WRuN (C2/m) by r2SCAN+SOC → E_f 0.06 eV atom⁻¹
cubic CaYZn4 (F-43m) by DFT (PBEsol) → E_f -0.30 eV atom⁻¹
La3AuN3 (P4/mmm) by vdW-DF → E_f -1.38 eV atom⁻¹
orthorhombic HgBe4Se4Te (Imm2) by LAK (remark: doubtful: it includes the strain energy of another functional's geometry) → E_f -0.53 eV atom⁻¹
tetragonal Ti2Co (I4/mmm) by DFT-LDA → E_f -0.35 eV atom⁻¹
hexagonal LiRu (P-6m2) by RPA@r2SCAN (remark: doubtful: it includes the strain energy of another functional's geometry) → E_f 0.24 eV atom⁻¹
BaCaNi2Si2 (P4mm) by rev-vdW-DF2 → E_f -0.52 eV atom⁻¹
triclinic ordered BaSb0.5As1.5Bi (P1) by vdW-DF-cx (remark: doubtful: it includes the strain energy of another functional's geometry) → E_f -0.51 eV atom⁻¹
monoclinic Nb4CN3 (P2/m) by HSE06 hybrid DFT → E_f -1.11 eV atom⁻¹
monoclinic NaTlCdS2 (C2/m) by PET-OMAD-S (machine-learned potential) → E_f -0.66 eV atom⁻¹
monoclinic Cu2AgAu (P2/m) by DFT-LDA → E_f 0.06 eV atom⁻¹
monoclinic ordered ZrSi0.75Ge0.25 (Pm) by PET-MAD-S 1.6 (machine-learned potential) → E_f -0.96 eV atom⁻¹
cubic MgYAu2 (Fm-3m) by PET-MAD-S 1.6 (machine-learned potential) → E_f -0.80 eV atom⁻¹
rhombohedral ordered PbS0.25Se0.25Te0.5 (R3m) by r2SCAN+SOC (remark: doubtful: it includes the strain energy of another functional's geometry) → E_f -0.36 eV atom⁻¹
orthorhombic TiIrRhCu (Pmmm) by DFT (PBEsol) → E_f -0.53 eV atom⁻¹
tetragonal CaHfAu2 (P4/mmm) by AM05 → E_f -0.60 eV atom⁻¹